Calculations on eta-AuSn₄(010) (Ccce) with r2SCAN meta-GGA (remark: on (010), nearest to Sn) yield an energy of CO2's fragments side by side in r2SCAN of 0.86 eV.